## homogeneous gas-phase protolytic reaction between Nb(OH)3Cl2 and H2O producing Nb(OH)4Cl and HCl
PBE0-D3(BJ)//ωB97X-D3(BJ) results
remark: the same calculation in ωB97M-V missed its lab check on activation energies; DFT didn't confirm the whole path
enthalpy of the singlet transition state for step 1 of 2 relative to the separated reactants at 298 K: -7.0 kJ/mol